Calculated properties

Crystal	Space group	Case	Functional	Remark	ΔE_sub [eV]
HfTaNbC3	I4mm, tetragonal	tungsten incorporated on the niobium sublattice, 1 in 5	RPBE	doubtful: it includes the strain energy of another functional's geometry	1.6
B3 aluminium phosphide	-	gallium incorporated on the aluminum sublattice, 1 in 16	GGA-PBE	-	0.5
hexagonal rhenium diboride	-	sulfur incorporated on the boron sublattice, 1 in 16	LAK	doubtful: it includes the strain energy of another functional's geometry	3.4
CoPtSi4	R-3m	Al substituting for Co, 1 in 4	GGA-PBE	-	3.2
chalcopyrite CuInSe2	I-42d	Zn substituting for In, 1 in 8	PET-OMat-S (machine-learned potential)	-	-0.1
WSeS (tungsten sulfoselenide)	P-1, triclinic	bismuth incorporated on the selenium sublattice (site 1 of 2), 1 in 8	r²SCAN	doubtful: it includes the strain energy of another functional's geometry	2.5
ordered Mg0.5Zn0.5O	Cm, monoclinic	selenium incorporated on the oxygen sublattice (site 1 of 8), 1 in 16	r²SCAN	doubtful: it includes the strain energy of another functional's geometry	4.4
ordered In1.5Ga0.5O3	R3, rhombohedral	tin incorporated on the indium sublattice (site 2 of 3), 1 in 12	PBE+D3	doubtful: it includes the strain energy of another functional's geometry	0.7